DFT results

crystal	symmetry	case	method	remark	result
Ni5GeSi	P4/mmm	Sn substituting for Ge, 1 in 4	r²SCAN	-	unit-cell parameter a 3.644 Å; unit-cell parameter c 6.165 Å; mean dopant-site bond length (CN = 12) 2.591 Å; ΔV_atom/V_atom 1.923 %
tetragonal Ba₂AgZn₄Al₃	#115	Li on the Ag site, 1/4 substitution	r²SCAN	-	density of states within about 0.4 eV of the Fermi energy 0.470 states/eV per atom
monoclinic RuFeP₄(110) surface	#10	12.2 Å thin film	HISS	-	computed E_gap 0.3 eV
tetragonal La₂Ni₂Ga	#127	-	r²SCAN+rVV10	-	density of states within about 0.2 eV of the Fermi energy 0.653 states/eV per atom
hexagonal Nb₄B₂SnAs(11-20) surface	#187	5.0 Å thin film	HSE	-	density of states within about 0.2 eV of the Fermi energy 0.362 states/eV per atom
monoclinic Pd₈Zn₂Sb(110) surface	#12	11.6 Å thin film	GGA-PBEsol	-	density of states within about 0.2 eV of the Fermi energy 0.515 states/eV per atom
orthorhombic AgCu₅	#65	-	HISS	-	computed E_gap 0.0 eV
tetragonal AuCuIn₄(101) surface	#123	14.8 Å thin film	WC	doubtful: it includes the strain energy of another functional's geometry	γ_surf 0.8 J m⁻²
tetragonal WMnNi₂(100) surface	#139	3.5 Å thin film	r²SCAN	-	density of states within about 0.2 eV of the Fermi energy 0.883 states/eV per atom; electron spin polarization in an energy window around E_F -19.66 %; largest local spin magnetic moment μ_spin 3.889 μB
orthorhombic Na₃Sr₂CaSb₂Bi	#38	neutral Na monovacancy (site 2 of 2), 36 atoms/cell	LDA	doubtful	total spin magnetic moment of the cell 0.017 μB; largest local spin magnetic moment μ_spin 0.006 μB
trigonal RuCu₃Al₆	#156	neutral Cu monovacancy (site 3 of 3), 40 atoms/cell	r²SCAN+rVV10+SOC	-	density of states within about 0.4 eV of the Fermi energy 0.226 states/eV per atom
tetragonal Nb₇Ru	#139	-	r²SCAN	-	density of states within about 0.4 eV of the Fermi energy 0.858 states/eV per atom
La5CoSn	P4/mmm	Ni substituting for Co, 1 in 4	GGA-PBEsol	-	ΔE_sub -0.3 eV
orthorhombic In₂Al₂P₃As	#42	Sn on the As site, 1/4 substitution	LDA	doubtful: it includes the strain energy of another functional's geometry	ΔE_sub 2.0 eV
KAgC2	P4/mmm	(110) surface, 14.9 Å film	HSE	-	EA 2.5 eV
triclinic Ca₂AlGeAs	#2	neutral As monovacancy, 30 atoms/cell	HSE	-	computed widest band gap in the vicinity of the Fermi level 0.205 eV; computed highest occupied to lowest unoccupied eigenvalue gap 0.000 eV
orthorhombic CsPbI₃(100) surface	#63	9.4 Å thin film	GGA-PBEsol	-	γ_surf 0.2 J m⁻²
orthorhombic ScPdCu	#63	neutral Pd monovacancy, relative to the pure elements, supercell of 36 atoms	HSE	doubtful: it includes the strain energy of another functional's geometry	ΔE_f 2.4 eV
Ca2PtO4	Pbam	-	r²SCAN+rVV10	-	V/N 12 Å3/atom
cubic NbVF₆	#225	Mo on the Nb site, 1/4 substitution	r²SCAN	not the ground state	ΔE_sub 1.3 eV
hexagonal La₁₀In₃Sb₃	#189	neutral interstitial In, relative to the pure elements, supercell of 32 atoms	PET-OMat-S (machine-learned potential)	-	ΔE_f -0.9 eV
trigonal RbTlZn₂Sb₂	#164	-	B3LYP	-	computed widest band gap in the vicinity of the Fermi level 1.366 eV; computed highest occupied to lowest unoccupied eigenvalue gap 1.366 eV
monoclinic La₄As₂SbBi	#10	Lu on the La site (next to 3 As, 2 Bi and 1 Sb), 1/16 substitution	TM	doubtful: it includes the strain energy of another functional's geometry	ΔE_sub 0.7 eV
hexagonal MgCu₆Zn₆	#191	-	HSE	-	computed E_gap 0.0 eV
tetragonal NbIr	#123	Sb on the Ir site, 1/16 substitution	r²SCAN	doubtful	ΔE_sub 0.6 eV
orthorhombic LaScNi₁₀	#47	-	GGA-PBEsol	-	density of states within about 0.4 eV of the Fermi energy 1.196 states/eV per atom; electron spin polarization in an energy window around E_F -24.36 %; largest local spin magnetic moment μ_spin 0.374 μB
Zr2S	P-3m1	-	r²SCAN	-	unit-cell parameter a 3.528 Å; unit-cell parameter c 5.656 Å; volumetric mass density 5.841 g/cm³; mean NN distance 2.586 Å; mean interatomic distance between zirconium and its 3 nearest neighbouring atoms 2.586 Å
tetragonal BaPt₂P	#141	neutral Ba monovacancy, relative to the pure elements, supercell of 32 atoms	GGA-PBEsol	-	ΔE_f 4.4 eV
monoclinic La₃Ru₂Zn₉	#12	neutral O at an interstitial site, relative to the pure elements, supercell of 28 atoms	r²SCAN	-	ΔE_f -4.0 eV
hexagonal LaIrZn(11-20) surface	#187	10.8 Å thin film	GAM	-	electron work function 3.5 eV
tetragonal AgCu₂Zn₃(110) surface	#123	6.0 Å thin film	r²SCAN	doubtful	density of states within about 0.2 eV of the Fermi energy 0.311 states/eV per atom
MoWCrPdN	Pmmm	-	LDA	doubtful: it includes the strain energy of another functional's geometry	mixing enthalpy with respect to P4/mmm Mo₂CrPdN and P4/mmm W₂CrPdN -24.73 meV per atom